ωB97M-V without VV10//ωB97X-D3(BJ) predicts that gaseous GaMe3(PH3) (name: trimethyl(phosphine)gallium) has a dipole moment of 3.08 D.
r2SCAN meta-GGA predicts that Cd substituting for Pt at the unstable stacking fault for 1/6[11-2] slip on (111) in Pt (Fm-3m, No. 225) has a Bader charge of Cd at the site nearest the fault plane of 0.75 e, a shortest interatomic distance from Cd at the site adjacent to the fault plane (closest site) of 2.797 Å, a Bader charge of Cd far from the fault of 0.76 e, a dNN(Cd) far from the fault of 2.798 Å and a relaxation volume far from the fault of 2.8 Å³.
PW6B95-D3(BJ)//ωB97X-D3(BJ) gives the protonolysis reaction Zn(CH3)2(g) + N2H4(g) → Zn(NH2NH)(CH3)(g) + CH4(g) a ΔHr(T = 298 K) of -33.2 kJ/mol.
LAK on r²SCAN geometries gives an In atom (bonded to 6 O; 3.21 Å from the defect) at interstitial H (charge +1; as a hydroxyl; nearest metals In at 2.7 Å, In at 2.8 Å, In at 2.8 Å, In at 3.0 Å and In at 3.0 Å) in amorphous In-Ga mixed oxide with a molar In-to-Ga ratio of 3:1 (remark: such values missed their lab check, which had only other elements; a learned potential made the glass; includes a lasting rearrangement of the glass) a QCC C_Q for In-115 of 232 MHz.
DLPNO-CCSD(T)/CBS//B3LYP-D4 plus ωB97M-V/SMD solvation predicts that the aqueous reaction H2O + Si(OH)3(AsH2) → Si(OH)4 + AsH3 (undissociated molecules at 1 mol/L in pure water, no explicit solvent) (remark: checked against only a few measurements) has a reaction free energy at 25 °C of -90.2 kJ/mol.
detailed balance with unit sticking on rev-vdW-DF2 predicts that NHNH adsorbed on the Ru(10-15) surface (remark: this method missed its lab check on binding energies) has a log10 k_des (s⁻¹) at 200 °C of -15.4, a log10 k_des (s⁻¹) at 300 °C of -9.6 and a log10 k_des (s⁻¹) at 400 °C of -5.6.
transition-state theory on HSE06-D3(BJ)//r²SCAN+rVV10 with a ωB97M-V cluster correction predicts that the etch step (*O)2SiF2 + NH3(g) → (*O)SiF2(NH2) + *OH (NH3 breaking the Si-O back bond) on (0001)-oriented α-quartz (SiO2) with 9.7 × 10¹⁴ geminal surface hydroxyls per cm² (supercell cross-section 1.44 nm²) (remark: r2SCAN+rVV10 missed its lab check on barriers; a higher saddle may lie on the way) has a log10 of the reaction rate per free site in s⁻¹ from the gas phase at 1 Torr and 250 °C of -9.1, a log10 of the reaction rate per free site in s⁻¹ from the gas phase at 1 Torr and 600 °C of -4.9, a log₁₀[k(25 °C)/s⁻¹] for reaction from the adsorbed complex of -18.7, a log₁₀[k(250 °C)/s⁻¹] for reaction from the adsorbed complex of -6.0 and a log₁₀[k(600 °C)/s⁻¹] for reaction from the adsorbed complex of 0.7.
ωB97M-V/SMD//B3LYP-D4 gives the breaking of the W-O bond in a cluster model of WO3, WO2(OH)-OWO2OH, by HF with H3O⁺ participation in the aqueous phase (3 extra explicit H2O, [preassociated etchant] = 1 M, via initial coordination of the entering group to the metal) (remark: this method missed its lab check; includes the metal's uptake of water; the metal may hold too few waters; forms with a further bridge, which can be much lower, were left out) an electronic energy of the reactant complex relative to the isolated reactants of -60.9 kJ/mol, an electronic energy of TS1 (W–F bond formation and H transfer) relative to the separated reactants of -57.4 kJ/mol, a ΔE_elec of Int1 (incoming non-aqua ligand coordinated to the metal, bond not yet cleaved) relative to infinitely separated reactants of -149.1 kJ/mol, a ΔE(TS2, H transfer) relative to separated reactants of -120.7 kJ/mol, an Eel(INT2) − Eel(separated reactants) with the bond intact and a new non-H2O ligand on the metal of -132.4 kJ/mol and a ΔEel of the W–O bond-breaking transition state TS3 vs. separated reactants of -96.3 kJ/mol.
r²SCAN+rVV10//rev-vdW-DF2 gives NH3 adsorbed on Rh(111) precovered with 1.9 (Cp) per nm² (1.57 nm² cell) (remark: the same calculation in rev-vdW-DF2 missed its lab check on clean surfaces; the slab's lower magnetic state isn't used) an Ead (negative = bound) of -1.00 eV.
HSE06 on r²SCAN geometries predicts that a Zn atom (neighbours O at 1.89, 1.93, 1.95 and 1.95 Å; nearest metal Zn at 2.73 Å; 4.03 Å from the defect) at interstitial H (charge 0; as H on metal; nearest metals Zn at 1.7 Å, Zn at 2.0 Å, Zn at 2.2 Å, Zn at 2.7 Å and Zn at 2.8 Å) in amorphous In-Zn oxide (In:Zn = 1:3) (remark: a learned potential made the glass; the structure isn't a minimum in HSE06; this form is never the stable one in HSE06) has a s-orbital spin population in the atom's PAW sphere of 0.001 electrons, a p-orbital spin population in the atom's PAW sphere of 0.004 electrons and a net spin of d character in the atom's projector augmented-wave sphere of 0.004 electrons.
RPBE gives Cl-doped Σ11 (113)[1-10] symmetric tilt grain boundary in fcc Cu (areal solute density 1/0.85 nm⁻²) (remark: only its sign in r2SCAN was checked against measurements) a Rice-Wang change in work of separation per solute atom, solute at its most stable site on either fracture surface (negative if embrittling) of -3.35 eV.
HISS + transition-state theory with r²SCAN prefactors predicts that an O vacancy in amorphous In2O3 (mean over sites) (remark: a learned potential made the glass; not checked against measurements) has a base-10 logarithm of the transition-state-theory rate (per second) for the lowest-barrier vacancy hop, q = +2, 100 °C of 3.9, a base-10 logarithm of the transition-state-theory rate (per second) for the lowest-barrier vacancy hop, q = +2, 250 °C of 6.4 and a base-10 logarithm of the transition-state-theory rate (per second) for the lowest-barrier vacancy hop, q = +2, 400 °C of 7.8.
harmonic transition-state theory on r²SCAN+rVV10//rev-vdW-DF2 gives the reaction MoO(acac)2(OH)* → MoO(acac)2* + OH* on Mo(321) (acac: acetylacetonate) (remark: the same calculation in rev-vdW-DF2 missed its lab check on barriers) a log10 of the forward rate coefficient in s⁻¹ at 200 °C of 8.3, a log10 of the forward rate coefficient in s⁻¹ at 300 °C of 9.0, a log10 of the forward rate coefficient in s⁻¹ at 400 °C of 9.5 and a log10 of the reverse rate coefficient in s⁻¹ per surface site at 300 °C, for unit coverages of the reacting species of 0.5.
B3LYP-D4/C-PCM with no outer waters gives aqueous [Co(C2O4)2(H2O)2]²⁻ (octahedral, quartet, ligand bound by 4 carboxyl O; ligand, in any protonation state: oxalate) a length of the shortest bond between Co and a carboxyl O of the ligand of 2.076 Å, a longest bond distance between Co and a carboxyl O of the ligand of 2.101 Å, a length of the shortest Co–OH₂ bond of 2.166 Å and a longest Co–water bond distance of 2.175 Å.
r²SCAN-D4//PBE0-D3(BJ) gives the gas-phase reaction SeCl(NHMe) → SeCl + NHMe (remark: not checked against measurements) a bond dissociation enthalpy at 298 K of 234.0 kJ/mol.
HSE06 hybrid DFT predicts that Na(Al) in B3 AlAs has a (+/0) level relative to the valence band maximum of 0.36 eV, a donor ionization energy (+/0) of 1.73 eV, an acceptor ionization energy (0/-) of 0.65 eV, a (0/-) level's depth below the conduction band minimum of 1.44 eV, a (-/2-) level relative to the valence band maximum of 0.98 eV and a (-/2-) level's depth below the conduction band minimum of 1.11 eV.
r2SCAN meta-GGA gives Ir (fcc) sigma-9 (221)[1-10] symmetric tilt boundary containing N (on an Ir site at a distance of 0.9 Å from the grain boundary plane, 1 solute atom per 0.89 nm² of boundary) (remark: this method missed its lab check; the solute relaxes over 1 Å off that site) a segregation energy relative to an interstitial site in bulk Ir (negative = favorable segregation) of -0.79 eV.
scalar-relativistic PBE0 gives an isolated pair of neutral Mo and Ir atoms (lowest electronic state found, classical scattering by the repulsive part of the potential, by centre-of-mass energy) (remark: not checked against measurements) a momentum transfer cross-section σmt at a collision energy of 100 eV of 4.81 Å², a momentum transfer cross-section σmt at a collision energy of 300 eV of 3.29 Å², a momentum transfer cross-section σmt at a collision energy of 1000 eV of 1.97 Å² and a momentum transfer cross-section σmt at a collision energy of 3000 eV of 1.11 Å².
HSE06 hybrid DFT predicts that As(i) migration in o-HfO2 (Pca2_1, No. 29) (path: the lowest for long-range travel along one line, charge -1) (remark: not checked against measurements) has an activation energy for migration of 0.64 eV.
RPBE predicts that a pseudomorphic Os overlayer on Ni(100) (remark: the same calculation in r2SCAN+rVV10 missed its lab check on wetting; the program warned about an electronic state) has a ΔEf (ML 1) per atom vs. unstrained bulk metal, negative for wetting of 0.88 eV, an incremental formation energy per atom of layer 2 vs. unstrained bulk metal of 0.93 eV, an excess surface energy of the monolayer-covered substrate over the bare substrate, bulk-metal reference of 2.24 J/m², a first-layer binding energy per atom with respect to isolated gas-phase atoms (positive if bound) of 6.71 eV and an E_buried − E_overlayer per film atom, for the first monolayer under the top substrate layer of -0.26 eV.
HSE06 on r²SCAN geometries gives an O atom (bonded to 2 In and 2 Zn at 2.05 to 2.35 Å) in amorphous multicomponent oxide with In, Ga and Zn cations in a mole ratio of 1:1:2 (non-defective cell, melt-quench realization 6) (remark: such values missed their lab check; a learned potential made the glass) a C_Q(¹⁷O) of -4.19 MHz.
r2SCAN meta-GGA predicts that interstitial Be in amorphous Ta36Si14N50 (initial guess: largest voids, structure relaxed, mean across sites) (remark: this method missed its lab check; a learned potential made the glass; some hops end in hardly any well; the glass settled further at some sites; single hops understate the barrier to diffusion) has a migration barrier of the lowest-energy single hop, relative to its starting site of 0.92 eV and a solution energy at the transition state of the lowest-barrier hop (bulk Be reference) of 0.38 eV.
r²SCAN ΔSCF predicts that Al on Si's site in Si2N2O (Cmc21) (charge -1, atom: Si with 1 O at 1.58 Å and 3 N at 1.73 to 1.74 Å, 3.1 Å from the defect) (remark: such values missed their lab check; the frozen core may make Si's shifts 10 to 20% too large) has a Si 2p core-level shift relative to the perfect crystal of -0.99 eV, a Si 2p initial-state CLS vs. defect-free bulk of -1.01 eV and a ΔEB(Si 2p) due to final-state effects (vs. the pristine host) of 0.02 eV.
ωB97M-V//r²SCAN+rVV10 gives the reaction Sn* + 4 F* + PMe3(g) → Sn vacancy + SnF4(PMe3)(g) at a top Sn atom (originally bonded to 6 F) on SnF4(001) (1.65 nm^2 surface supercell) (remark: not checked against measurements) an overall energy of reaction per atom etched of 2.88 eV.
PBE0-D3(BJ)//ωB97X-D3(BJ) gives the dissociative attachment process e + GeH3(OH) → H + GeH2(OH)⁻ in the gas phase (remark: not checked against measurements) a reaction threshold energy from thermochemistry at 0 K of 1.75 eV.
ωB97X-D3(BJ) predicts that the gas-phase reaction Mo(CO)5 + HOSiH2OSiH2OH → MoH(OSiH2OSiH2OH)(CO)5 (second reactant: a molecular model of a pair of neighbouring silanols; surface modeled: silica) (remark: the product's new H bridges the metal and a ligand's carbon) has a Hirshfeld charge of the molybdenum atom in the product of 0.35 e.
r²SCAN+rVV10 + transition-state theory with a kT/h prefactor gives an N DB with two Si back bonds and one Ga back bond near the Si3N4/GaN interfaces on the polar faces (1.1 Å into the amorphous Si3N4 from interface 1, the Ga face, (0001), of GaN against Si3N4, total charge 0, reaction: N-H + H′2 → N-H′ + HH′) (remark: one path at one site in one model; not checked against measurements) a lg(kf/s⁻¹), ZPE-corrected, at 125 °C of -24.0, a lg(kf/s⁻¹), ZPE-corrected, at 400 °C of -8.7, a base-10 logarithm of the reverse rate constant (s⁻¹) including zero-point energy at 125 °C of -24.0 and a base-10 logarithm of the reverse rate constant (s⁻¹) including zero-point energy at 400 °C of -8.7.
HSE06 hybrid DFT predicts that In_S defect in a free-standing 2H-WS2 monolayer has a favoured charge state q for EF in the middle of the gap of 0.00 e, a highest thermodynamically stable charge state of 1 e and a lowest stable charge state of -1 e.
ωB97X-D3(BJ) gives gaseous CoF3 (name: cobalt trifluoride) a ZPE of 0.163 eV.
PBE0-D3(BJ)//ωB97X-D3(BJ) gives the reaction AlH3(AsH3)(g) + e⁻ → AlH3⁺(g) + AsH3(g) + 2e⁻ (remark: not checked against measurements) a reaction threshold energy from thermochemistry at 0 K of 10.75 eV.
HSE06 on r²SCAN+rVV10 geometries predicts that a superlattice of alternating (001) layers of anatase TiO2 and SnO2 (3/1 cation-plane stacking, zero stress, P-4m2 symmetry) (remark: not checked against measurements) has a calculated band gap of 3.69 eV.
r²SCAN-D4//ωB97X-D3(BJ) predicts that gaseous triazole (name: 1,2,4-triazole) (remark: this method's mean absolute error is over its lab check's limit) has a vertical ionisation energy (VIE) of 10.26 eV.